Calculated properties

Calculations on In₂S₃ in Fddd with r²SCAN yield an elastic constant C44 of 28.6 GPa, an elastic constant C55 of 23.0 GPa and an elastic constant C66 of 35.9 GPa.
With r²SCAN, we obtain for TiCoSi in Pnma an elastic constant C44 of 127 GPa, an elastic constant C55 of 117 GPa and an elastic constant C66 of 128 GPa.
With r2SCAN+U, we obtain for CaMnO3 in Pnma an elastic constant C44 of 117 GPa, an elastic constant C55 of 117 GPa and an elastic constant C66 of 129 GPa.
Calculations on NaGe₂VO₆ in C2/c with r2SCAN+U yield an elastic constant C11 of 200 GPa, an elastic constant C12 of 74.7 GPa, an elastic constant C13 of 51.7 GPa, an elastic constant C22 of 166 GPa, an elastic constant C23 of 56.1 GPa and an elastic constant C33 of 216 GPa.
With r2SCAN+U, we obtain for K₃VF₆ in C2/m (remark: elastically unstable) an elastic constant C11 of 65.4 GPa, an elastic constant C12 of 18.9 GPa, an elastic constant C13 of 32.9 GPa, an elastic constant C22 of 59.3 GPa, an elastic constant C23 of 39.4 GPa and an elastic constant C33 of 67.4 GPa.
With r2SCAN+rVV10, we obtain for WP₄O₁₃ in P1̄ an elastic constant C44 of 12.6 GPa, an elastic constant C55 of 14.8 GPa, an elastic constant C66 of 60.1 GPa, an elastic constant C14 of 1.4 GPa, an elastic constant C15 of -1.4 GPa and an elastic constant C16 of -18.5 GPa.
Calculations on ordered AlSb₀.₅As₀.₅ in I4̄2d with r2SCAN+rVV10 yield an elastic constant C11 of 101 GPa, an elastic constant C12 of 49.0 GPa, an elastic constant C13 of 49.3 GPa, an elastic constant C33 of 100 GPa, an elastic constant C44 of 48.9 GPa and an elastic constant C66 of 48.6 GPa.
Calculations on Sc4As3Te in Cmmm with r²SCAN yield an elastic constant C44 of 45.7 GPa, an elastic constant C55 of 81.2 GPa and an elastic constant C66 of 45.5 GPa.
With r2SCAN+rVV10, we obtain for Ca₂GeSe₃ in Immm an elastic constant C11 of 102 GPa, an elastic constant C12 of 17.4 GPa, an elastic constant C13 of 48.5 GPa, an elastic constant C22 of 137 GPa, an elastic constant C23 of 17.9 GPa and an elastic constant C33 of 104 GPa.
With r²SCAN, we obtain for Ba₂PdO₃ in Immm an elastic constant C44 of 45.1 GPa, an elastic constant C55 of 33.2 GPa and an elastic constant C66 of 41.3 GPa.
Calculations on Tm₂Cu(SO₄)₂(TeO₃)₂ in P1̄ with r²SCAN yield an elastic constant C11 of 139 GPa, an elastic constant C12 of 26.6 GPa, an elastic constant C13 of 42.4 GPa, an elastic constant C22 of 115 GPa, an elastic constant C23 of 43.0 GPa and an elastic constant C33 of 93.4 GPa.
Calculations on FeCoAs4 in P2/m with r²SCAN yield an elastic constant C44 of 79.2 GPa, an elastic constant C55 of 149 GPa, an elastic constant C66 of 137 GPa, an elastic constant C15 of 2.9 GPa, an elastic constant C25 of 3.8 GPa and an elastic constant C35 of 2.2 GPa.
With r²SCAN, we obtain for MgHfRuRh in F-43m an elastic constant C11 of 287 GPa, an elastic constant C12 of 113 GPa and an elastic constant C44 of 75.7 GPa.
With r2SCAN+U, we obtain for NiW3(PO4)6 in P1 an elastic constant C11 of 127 GPa, an elastic constant C12 of 20.5 GPa, an elastic constant C13 of 45.7 GPa, an elastic constant C22 of 121 GPa, an elastic constant C23 of 43.3 GPa and an elastic constant C33 of 77.6 GPa.
With r²SCAN, we obtain for Mg₂PdAg in Fm3̄m an elastic constant C11 of 107 GPa, an elastic constant C12 of 76.4 GPa and an elastic constant C44 of 55.2 GPa.
Calculations on Sr5Mg4Ga4 in I4/m with r²SCAN yield an elastic constant C11 of 39.2 GPa, an elastic constant C12 of 28.0 GPa, an elastic constant C13 of 24.3 GPa, an elastic constant C33 of 58.0 GPa, an elastic constant C44 of 25.4 GPa and an elastic constant C66 of 23.3 GPa.
With r²SCAN, we obtain for Na₂NHSO₃ in Pccn an elastic constant C11 of 58.6 GPa, an elastic constant C12 of 22.5 GPa, an elastic constant C13 of 18.3 GPa, an elastic constant C22 of 50.3 GPa, an elastic constant C23 of 4.0 GPa and an elastic constant C33 of 54.2 GPa.
Calculations on Pd5Sn7 in I4mm with r²SCAN yield an elastic constant C11 of 153 GPa, an elastic constant C12 of 79.7 GPa, an elastic constant C13 of 70.7 GPa, an elastic constant C33 of 133 GPa, an elastic constant C44 of 25.8 GPa and an elastic constant C66 of 43.0 GPa.
Calculations on CaScGe₂ in Amm2 with r²SCAN yield an elastic constant C11 of 149 GPa, an elastic constant C12 of 47.9 GPa, an elastic constant C13 of 23.6 GPa, an elastic constant C22 of 135 GPa, an elastic constant C23 of 39.0 GPa and an elastic constant C33 of 122 GPa.
Calculations on Y₂PtAu in Amm2 with r²SCAN yield an elastic constant C44 of 22.3 GPa, an elastic constant C55 of 40.2 GPa and an elastic constant C66 of 45.2 GPa.
Calculations on Hf₃Zn₃N in Fd3̄m with r²SCAN yield an elastic constant C11 of 278 GPa, an elastic constant C12 of 85.5 GPa and an elastic constant C44 of 93.9 GPa.
With r²SCAN, we obtain for Sr₂Ag₇Al₃ in P2/m an elastic constant C11 of 104 GPa, an elastic constant C12 of 50.9 GPa, an elastic constant C13 of 44.1 GPa, an elastic constant C22 of 139 GPa, an elastic constant C23 of 50.7 GPa and an elastic constant C33 of 115 GPa.
With r2SCAN+U, we obtain for perovskite Mn₂FeSbO₆ an elastic constant C46 of -0.5 GPa.
With r2SCAN+rVV10, we obtain for VOCl₃ in Pnma an elastic constant C11 of 11.7 GPa, an elastic constant C12 of 7.7 GPa, an elastic constant C13 of 8.7 GPa, an elastic constant C22 of 16.5 GPa, an elastic constant C23 of 2.5 GPa and an elastic constant C33 of 16.9 GPa.
Calculations on Ba₂Pd₂Zn in C2/c with r²SCAN yield an elastic constant C46 of 5.0 GPa.
Calculations on TbPtGa in Pnma with r²SCAN yield an elastic constant C44 of 56.9 GPa, an elastic constant C55 of 15.6 GPa and an elastic constant C66 of 28.3 GPa.
With r²SCAN, we obtain for Pd₅Ge in C2/m an elastic constant C46 of 17.1 GPa.
Calculations on AgPt2S3 in P-3m1 with r²SCAN yield an elastic constant C11 of 144 GPa, an elastic constant C12 of 58.0 GPa, an elastic constant C13 of 47.4 GPa, an elastic constant C33 of 76.5 GPa, an elastic constant C44 of 13.5 GPa and an elastic constant C14 of 5.3 GPa.
With r²SCAN, we obtain for BaCu₂RhF₈ in C2/m (remark: elastically unstable) an elastic constant C44 of 12.4 GPa, an elastic constant C55 of 18.0 GPa, an elastic constant C66 of 2.4 GPa, an elastic constant C15 of -11.8 GPa, an elastic constant C25 of -9.2 GPa and an elastic constant C35 of -11.7 GPa.
Calculations on ScZr₂Zn₃ in P4/mmm with r²SCAN yield an elastic constant C11 of 133 GPa, an elastic constant C12 of 83.1 GPa, an elastic constant C13 of 90.4 GPa, an elastic constant C33 of 128 GPa, an elastic constant C44 of 74.1 GPa and an elastic constant C66 of 71.7 GPa.
Calculations on FeNbF6 in P-1 with r2SCAN+U yield an elastic constant C44 of 34.6 GPa, an elastic constant C55 of 25.0 GPa, an elastic constant C66 of 21.3 GPa, an elastic constant C14 of -16.6 GPa, an elastic constant C15 of 1.4 GPa and an elastic constant C16 of 0.7 GPa.
Calculations on BaNdMn2O5 in P4/mmm with r2SCAN+U yield an elastic constant C11 of 264 GPa, an elastic constant C12 of 141 GPa, an elastic constant C13 of 62.0 GPa, an elastic constant C33 of 181 GPa, an elastic constant C44 of 61.4 GPa and an elastic constant C66 of 114 GPa.